Simulation summary

C10H14B2Cl4N2O4Pd [P-1, triclinic] by r²SCAN+rVV10 -> mean Bader charge (Cl) -0.56 e
MgP2Pd8 [C2/m, monoclinic] by DFT-r2SCAN -> absorption of a small sphere in water (400 to 700 nm) 20 μm²/μm³, absorption of a small sphere in water (700 to 1350 nm) 5.5 μm²/μm³